First-principles data

Task: estimate the DFT-r2SCAN result for the Σ49 (853)[-111] symmetric tilt grain boundary in diamond-cubic Si (remark: a lower structure may exist; may depend on the cell's size).
Answer: closest Si-Si contact distance 2.26 Å